We ran r2SCAN on Na2AuSb in Cmcm and found that its net magnetization is 0.00 Bohr magnetons per atom. When barium gallate (BaGa2O4) in I-4 is calculated with PBEsol, the net magnetization is 0.00 Bohr magnetons per atom. When silver tetraiodomercurate (Ag2HgI4) in P21 is calculated with r2SCAN, the net magnetization is 0.00 Bohr magnetons per atom. We ran r2SCAN on Nb8C7 in Fm-3m and found that its net magnetization is 0.00 Bohr magnetons per atom. We ran PBEsol on Sr4NiAu in Pmc21 and found that its net magnetization is 0.00 Bohr magnetons per atom. We ran r2SCAN on Rb4(TeO3)Te in P3m1 and found that its net magnetization is 0.00 Bohr magnetons per atom. We ran r2SCAN on WFeSi in F-43m and found that its net magnetization is 0.00 Bohr magnetons per atom. We ran r2SCAN on Hf2TiSb in I-42m and found that its net magnetization is 0.00 Bohr magnetons per atom. When Lu2SnC MAX phase is calculated with PBEsol, the net magnetization is 0.00 Bohr magnetons per atom. We ran r2SCAN on BaIrGe2Sb in I4mm and found that its net magnetization is 0.00 Bohr magnetons per atom. We ran PBEsol on RaBeCl4 in I41/a and found that its net magnetization is 0.00 Bohr magnetons per atom. When LaIn2Sn in P4/mmm is calculated with r2SCAN, the net magnetization is 0.00 Bohr magnetons per atom.